With r2SCAN, we obtain for neutral Cu_i in orthorhombic CuPS [Pnma] (relative to the pure elements, supercell of 24 atoms) a formation enthalpy of 1.77 eV.
Calculations on a (100) slab of InNi2Sc2 (~7 Å thick, indexed on the ordered crystal's axes, outermost Ni replaced by Fe) with vdW-DF2 yield a magnetization M of 0.36 μB/atom.